| crystal | space group | functional | remark | result |
|---|---|---|---|---|
| K2H2Te | C2/c | PET-OMat-S (machine-learned potential) | - | shear modulus (Hill average) 6.76 GPa; Young's modulus (Hill average) 17.23 GPa; Poisson's ratio (Hill average) 0.274; longitudinal speed of sound in a polycrystal 2.977 km/s; transverse speed of sound in a polycrystal 1.662 km/s; elastic Debye temperature 181.0 K |
| RbZnInCl6 | P312 | PBEsol | - | formation energy -1.39 eV per atom |
| PbSrTi2O6 | P4/mmm | mBJ | doubtful | electron effective mass 0.83 electron masses |
| Cu2TeSe6 | P-31m | AM05 | - | volume 20.1 Å³ per atom |